{"formula": "W₃MoCu₂Al₁₀", "sg": "P4/mmm", "case": "-0.5% equibiaxial strain in (001)", "xc": "DFT (PBEsol)", "remark": "doubtful: the average over energy may be far from the value at the Fermi level itself, and can even change the other way", "density of states within about 0.4 eV of the Fermi level [states/eV per atom]": 0.175}
{"formula": "Co₃PtNi₂", "sg": "P3m1", "xc": "SevenNet-l3i5 (machine-learned potential)", "remark": "without LO-TO splitting", "highest zone-center phonon [cm⁻¹]": 328}
{"formula": "Al2SnGeO7", "sg": "Cm", "xc": "hybrid DFT (HSE06)", "volume [Å³ per atom]": 11.5}
{"formula": "RuFe8", "sg": "I4/mmm", "xc": "TM", "magnetic moment [μB per atom]": 0.96}
{"formula": "Pb2SnHf3O9", "sg": "Cmmm", "xc": "mTASK", "median energy of the optical transitions [eV]": 7.713}
{"formula": "BiGaSeO₆", "sg": "P312", "case": "at the lattice parameters of BiGaTeO₆", "xc": "DD-r²SCANH", "computed smallest direct gap [eV]": 3.453}
{"formula": "C₄H₁₂Si", "sg": "Pnma", "case": "P = 4 GPa", "xc": "r²SCAN+D3(BJ)", "volume [Å³ per atom]": 7.1}
{"formula": "Ni2CuSe6", "sg": "C2/m", "xc": "DFT (r2SCAN)", "remark": "doubtful: it relaxed to a cell whose proportions differ from the given one's by over 8%; without LO-TO splitting", "highest zone-center phonon [cm⁻¹]": 273}